* MoH2Cp2 adsorbed on Mo(110) precovered with 1.7 (Cp) per nm², 1.75 nm² cell: rev-vdW-DF2 shortest molybdenum-molybdenum bond from adsorbate to surface 2.65 angstrom, minimum adsorbate–surface C–Mo distance 2.15 angstrom, minimum adsorbate–surface H–Mo distance 1.91 angstrom, longest Mo-C bond length in the adsorbate 2.39 angstrom, longest C-C bond length in the adsorbate 1.52 angstrom, longest Mo-H bond length in the adsorbate 2.09 angstrom